Computed values

A sheet of HgSO4 in Pmn21 (1 layer) was studied in HSE06@PBE, where its conduction band minimum below the vacuum level equals 4.54 eV.